| Formula | Symmetry | Case | Theory | Result |
|---|---|---|---|---|
| W6O15N | P2/m | - | r2SCAN, for the best-conducting or the mean polarisation | energy of the first plasmon for the polarisation of highest conductivity or averaged over polarisations 2.17 eV |
| Ni9Sr | P-1 | - | r2SCAN | heat of formation 0.0 eV per atom |
| Ga12CdAg2Te20 | R3 | temperature: 300 | r2SCAN+rVV10 | κL along c at 300 K (r2SCAN-BTE) 0.82 W/(m K) |
| chalcopyrite In0.5Ga0.5Sb(102) surface | - | - | r2SCAN+rVV10 | surface energy 0.6 J/m² |
| GaY4N3 | P6_3/mmc | - | r2SCAN | cell volume per atom 17 Å^3/atom |
| RuTiYO6 | C2/m | - | HSE06, on the structure from r2SCAN, of the electrons alone, at long wavelengths | refraction index 2.322; optical birefringence 0.422 |
| Sn2Cu3Ge3P6 | I-43m | temperature: 600, bands: hse06, carriers: electrons, doping: 19 | strained cells' levels (r2SCAN, without spin-orbit coupling) | deformation potential Ξ of the conduction band 1.4 eV |
| TaTiSr2O6 | Fm-3m | - | r2SCAN, from the Fermi surface | average plasma frequency 3.54 eV |
| Ba3Ru2O10 | P-1 | - | Boltzmann equation in r2SCAN | wave-like tunneling fraction of the lattice thermal conductivity at 300 K calculated with r2SCAN 17 %; mean relative phonon linewidth at 300 K (r2SCAN) 3.3 % |
| MoCuO4 | C2/c | - | r2SCAN+U | density ρ 3.88 g/cm³ |
| Co10FeB3 | Fm-3m | - | r2SCAN | cell volume per atom 10 Å^3/atom |
| Co2P(111) surface | Fm-3m | spin-restricted | r2SCAN | vacuum work function 4.4 eV |
| Ni3Ge | P6_3/mmc | - | r2SCAN | density ρ 9.36 g/cm³; cohesive energy (E_coh) 4.67 eV per atom; N(EF) 0.52 per eV per atom |
| LiC8 | P6/mmm | - | r2SCAN | electrical resistivity of a square nanowire 8 nm wide at 300 K (r2SCAN) 12.3 uOhm cm |
| BiAsO3 | P213 | - | HSE06 | calculated band gap 4.4 eV |
| Ga5P3Se3(100) surface | Pmm2 | - | r2SCAN+rVV10 | ionization potential 6.0 eV |